A Ga atom (bonded to 4 O; 3.46 Å from the defect) at an O vacancy holding two H (charge 0; as two H on metals; the missing O was bonded to 2 In and 1 Zn; nearest metals In at 2.0 Å, In at 2.1 Å, Zn at 2.2 Å, Ga at 2.9 Å and Zn at 3.3 Å) in non-crystalline InGaZnO<sub>4</sub> formed by cooling at 3 kelvin per picosecond was studied in LAK on r2SCAN geometries (remark: such values missed their lab check; a learned potential made the glass), where its quadrupole coupling C_Q of ⁷¹Ga equals 16.1 MHz.
The reaction [C2H3O2]* + HfCl4 → Cl* + [C2H3O2]HfCl3 at a full inhibitor layer of acetic acid (bound by AcOH + OH* → C2H3O2* + H2O; 0.7 per nm²) on methylated amorphous SiO<sub>2</sub> with 2.8 Si-CH<sub>3</sub>/nm² and 1.4 OH/nm² (model of SiOCH) (supercell area of 1.45 nm²) was studied in HSE06-D3(BJ)//r2SCAN+rVV10 (remark: not checked against measurements; one patch of a glass that a learned potential made; the slab may have a lower form), where its transition-state energy (relative to the separated reactants) equals 0.15 eV, its activation barrier (from the adsorbed state) equals 1.30 eV, its reaction energy (from the separated reactants to the adsorbed products) equals -0.56 eV and its reaction energy (from the separated reactants to the separated products) equals 0.03 eV.
Within rev-vdW-DF2, N diffusion into the Ru(10-10) surface (1.4 N/nm², most stable surface site → most stable subsurface site within the top 2.15 Å) is found to have an overall barrier (without zero-point energy) of 1.58 eV, a zero-point correction to the barrier of -0.01 eV and a rate prefactor (300 °C) of 6.2e+12 s⁻¹.
Within transition-state theory on optB88-vdW//r2SCAN+rVV10, the reaction NH2* + aniline → NHPh* + NH3 on (2×1)-reconstructed Si(100) with each dimer capped by one NH<sub>2</sub> and one H (NH<sub>2</sub> groups all on the same side of the row) (lateral cell area 1.18 nm², under 10 Pa of gas) (remark: r2SCAN+rVV10 missed its lab check on sticking probabilities; with estimated vibrations) is found to have a Arrhenius activation energy of the reaction from the adsorbed state (250 °C) of 1.35 eV, a log10 of the rate constant of the reaction from the adsorbed state in s⁻¹ (250 °C) of -1.6, a log10 of the reverse rate constant in s⁻¹ (250 °C) of 0.2 and a log10 of the reaction probability per collision (250 °C) of -12.2.
Within transition-state theory on HSE06-D3(BJ)//r2SCAN+rVV10 with a ωB97M-V cluster correction, the reaction Ge-H* + TiCl4 → Ge-TiCl3* + HCl (ligand exchange on a hydrogen-ended surface) on Ge(100)-(2×1) with H-Ge-Ge-H surface dimers (surface supercell of 1.28 nm²) (remark: not checked against measurements) is found to have a log10 of the rate constant of crossing the barrier in s⁻¹ (from the adsorbed state, 300 °C) of 0.0 and a log10 of the rate constant of crossing the barrier in s⁻¹ (from the adsorbed state, 400 °C) of 1.9.
N impurity at the fcc-Cu Σ13(431)[-111] STGB (one segregated atom for every 0.98 nm² of boundary) was studied in r2SCAN (remark: not checked against measurements), where its free-surface segregation energy from an interstitial site in bulk Cu (negative if bound) (solute left where the cleavage finds it) equals -0.89 eV.
The reaction SiH4(g) → SiH3* + H* (dissociative adsorption; SiH3 goes to the P atom and H to the Ga atom) at the two atoms of one dimer (bare Ga and bare P) on clean GaP(001)-2×4 with mixed dimers (2.36 nm² cell) was studied in transition-state theory on rev-vdW-DF2//r2SCAN+rVV10 (remark: r2SCAN+rVV10 missed its lab check on barriers), where its log10 of the rate of crossing the barrier in s⁻¹ (from the gas at 1 Torr, per free site, 400 °C) equals -1.1, its log10 of the rate of crossing the barrier in s⁻¹ (from the gas at 1 Torr, per free site, 550 °C) equals -0.3 and its log10 of the rate of crossing the barrier in s⁻¹ (from the gas at 1 Torr, per free site, 700 °C) equals 0.2.
Within ωB97M-V//ωB97X-D3(BJ), the gas-phase dissociative ionization e⁻ + allyl → CH2=C=CH2⁺ + H + 2 e⁻ (parent molecule: allyl radical) (remark: not checked against measurements) is found to have a thermochemical threshold energy at 0 K of 11.82 eV.
The reaction O-H* + Hf(NMe2)4 → O-Hf(NMe2)3* + HNMe2 (Hf(NMe2)4 = tetrakis(dimethylamido)hafnium) at a full inhibitor layer of butylphosphonic acid (bound by BuPO3H2 + OH* → PC4H10O3* + H2O; 4.7 per nm²), less one molecule per cell, on amorphous Ta2O5 with 4.7 OH per nm² (1.27 nm² cell, gas at 10 Pa) was studied in transition-state theory on HSE06-D3(BJ)//r2SCAN+rVV10 (remark: not checked against measurements; a lower path may exist; from a constrained structure, not a true saddle; one patch of a glass that a learned potential made; the final products' energy is unknown; the reference layer relaxed to a lower form; the slab has a lower form; with estimated vibrations), where its log10 of the net rate per site in s⁻¹, ignoring competing reactions (150 °C) equals -53.7, its log10 of the net rate per site in s⁻¹, ignoring competing reactions (250 °C) equals -44.3 and its log10 of the net rate per site in s⁻¹, ignoring competing reactions (350 °C) equals -37.9.
Dissolved Mo in NbC [Fm-3m] (rich limits set by the pure elements or spontaneous vacancies, ignoring other compounds) was studied in optB86b-vdW on r2SCAN geometries (remark: not checked against measurements; this route is in doubt), where its equilibrium activation energy of diffusion as an interstitial, from its most stable site (Nb-rich) equals 9.36 eV and its equilibrium activation energy of diffusion as an interstitial, from its most stable site (C-rich) equals 9.48 eV.
P42/nmc-phase ZrO<sub>2</sub> whose cation sites are 3.12% Zn and whose O sites are 1.56% vacant, the vacancies compensating the dopant (epitaxially strained to the (111) plane of the polar phase at +2% biaxial strain, in its own lowest-energy orientation, single Zr<sub>31</sub>ZnO<sub>63</sub> SQS) was studied in LDA (remark: not checked against measurements; the tetragonal cell is distorted, and is tetragonal only on average), where its shortest edge of the pseudocubic cell equals 5.069 Å, its middle edge of the pseudocubic cell equals 5.071 Å and its longest edge of the pseudocubic cell equals 5.163 Å.
SrTiO<sub>3</sub> in its perovskite form (I4cm phase in a (001) film epitaxially constrained to the CaRuO<sub>3</sub> lattice, pseudocubic setting with a ≤ b) was studied in PBEsol (remark: not checked against measurements), where its lattice constant a equals 3.808 Å, its lattice constant b equals 3.808 Å, its lattice constant c equals 3.989 Å, its volume per formula unit equals 57.86 Å³ and its mean bond angle at the anions that join octahedra equals 168.7 degrees.
The metal atom (of those within 4 Å) whose 1s level changes most at an O vacancy (charge +2) in amorphous In-Ga-Zn oxide (In:Ga:Zn = 5:1:3) was studied in HSE06 on r2SCAN geometries (remark: such values missed their lab check, which had only other elements; a learned potential made the glass; some sites aren't minima in HSE06; some sites include a lasting rearrangement of the glass), where its size of the quadrupole coupling C_Q of ¹¹⁵In (mean over 10 sites where that is In) equals 295 MHz, its size of the quadrupole coupling C_Q of ¹¹⁵In (lowest of 10 sites where that is In) equals 132 MHz, its size of the quadrupole coupling C_Q of ¹¹⁵In (highest of 10 sites where that is In) equals 394 MHz and its scatter (1σ) of the size of the quadrupole coupling C_Q of ¹¹⁵In (over 10 sites where that is In) equals 78 MHz.
the reaction Ni(tmeda)Cl* → Ni(tmeda)* + Cl* on Si-terminated NiSi2(111) (tmeda: tetramethylethylenediamine) was studied in r2SCAN+rVV10//rev-vdW-DF2 (remark: the same calculation in rev-vdW-DF2 missed its lab check; the barrier may be far too high, as the path may not begin at the reactant's lowest pose), where its activation barrier from the adsorbed reactant equals 0.58 eV.
Within HSE06 on r2SCAN geometries, a Ga atom (bonded to 5 O; 3.70 Å from the defect) at an O vacancy (charge 0; the missing O was bonded to 2 In and 2 Ga; nearest metals Ga at 1.5 Å, In at 1.9 Å, In at 2.3 Å, Ga at 2.5 Å and Ga at 3.4 Å) in amorphous indium-gallium oxide (1:2 In:Ga) (remark: such values missed their lab check; a learned potential made the glass; the sign means little, as η is near 1) is found to have a quadrupole coupling C_Q of ⁷¹Ga of 9.7 MHz.
Within HSE06 (relaxed in HSE06), interstitial hydrogen in amorphous indium gallium zinc oxide (In:Ga:Zn = 2:1:3) (N = 162 atoms, sample 3) (remark: a learned potential made the glass; the activation energy is too high, to judge by measurements) is found to have a long-range migration barrier from the deepest site (charge +1) of 1.30 eV.
Within r2SCAN+rVV10, an inhibitor layer of acetic acid (bound by AcOH + OH* → C2H3O2* + H2O) on hydroxylated monoclinic ZrO<sub>2</sub> (-111) surface with a bridging OH density of 4.5 nm⁻² (supercell area of 1.33 nm²) (remark: this method missed its lab check on layers' densities and losses) is found to have a saturation coverage (until sites run out or further molecules gain over 1.0 eV less than the first) of 4.5 molecules per nm².
near-interface regular oxygen atom, a-Al<sub>2</sub>O<sub>3</sub> on a-InGa<sub>3</sub>Zn<sub>2</sub>O<sub>8</sub> (1.9 Å into the amorphous Al2O3 from interface 1, total charge +1, reaction: O-H → H on another O, sought towards the channel's middle) was studied in r2SCAN + harmonic transition-state theory (remark: one path at one site in one model; may include a change elsewhere in the stack; only H's modes are counted; no tunnelling; not checked against measurements), where its kinetic isotope effect on the forward rate, hydrogen over deuterium (at 125 °C) equals 3.0, its kinetic isotope effect on the forward rate, hydrogen over deuterium (at 400 °C) equals 2.0, its kinetic isotope effect on the reverse rate, hydrogen over deuterium (at 125 °C) equals 2.7 and its kinetic isotope effect on the reverse rate, hydrogen over deuterium (at 400 °C) equals 2.0.
Within r2SCAN+rVV10//rev-vdW-DF2, the reaction RhCp(CO)2(g) + 17/14 Al(CH3)3(g) + 1/2 H2(g) → RhAl(s) + 3/14 Al(CH3)2Cp(g) + CpH(g) + 2 CO(g) + 15/7 CH4(g) (remark: this method missed its lab check, putting depositions too far uphill) is found to have an electronic reaction energy of -1.81 eV, a reaction free energy with each gas at 1 bar (200 °C) of -3.14 eV, a reaction free energy with each gas at 1 bar (300 °C) of -3.42 eV and a reaction free energy with each gas at 1 bar (400 °C) of -3.68 eV.
A freestanding 3.98 nm thick membrane with (110) surface orientation, made of cubic tantalum [Im-3m, #229] (17-monolayer film, J ∥ [001], 300 K) was studied in PBEsol + non-self-consistent spin-orbit coupling on rescaled r2SCAN geometries (remark: not checked against measurements), where its ballistic conductance per width equals 88.6 G₀/nm, its ballistic conductance per cross-sectional area equals 1.74 ×10¹⁵ S/m², its ratio to the bulk's ballistic conductance per area equals 0.934 and its ratio to the bulk's conductivity (at the same constant relaxation time) equals 0.851.
Within RPBE on rescaled PBEsol geometries, a freestanding 1.8 nm thick membrane with (111) surface orientation, made of cubic cobalt [Fm-3m, #225] (9-monolayer film, J ∥ [1-21], 300 K) (remark: not checked against measurements; a lower magnetic state may have been missed) is found to have a ballistic conductance per width of 28.5 G₀/nm, a ballistic conductance per cross-sectional area of 1.20 ×10¹⁵ S/m², a ratio to the bulk's ballistic conductance per area of 0.750, a ratio to the bulk's conductivity (at the same constant relaxation time) of 0.795 and a share of the ballistic conductance in the majority spin channel of 40 %.
Within r2SCAN, one added water molecule (whole or as two hydroxyls) in amorphous Ga-Zn oxide (Ga:Zn = 5:1) (at a site beside a void where it rests at charge 0 as two hydroxyls, with O bonded to Ga at 1.90 Å, Ga at 1.93 Å, Zn at 2.18 Å, and O bonded to Ga at 1.89 Å, Fermi level at the conduction band minimum, against water vapour) (remark: a learned potential made the glass; not checked against measurements, and a related check on crystals missed; without dispersion; one site in one model; includes a lasting rearrangement of the glass) is found to have a formation energy (charge 0) of -0.88 eV.
Within rev-vdW-DF2, PH2 adsorbed on Co/Si-terminated CoSi(100) (remark: this method missed its lab check) is found to have a formation energy (against PH3(g) and H2(g)) of -1.24 eV.
Within HSE06 on r2SCAN+rVV10 geometries, antipolar orthorhombic Pbca HfO<sub>2</sub> (ε<sub>xx</sub> = ε<sub>yy</sub> = +2% referred to the polar phase's (101) plane, this phase's own lowest-energy orientation) (remark: not checked against measurements) is found to have a calculated band gap of 5.92 eV.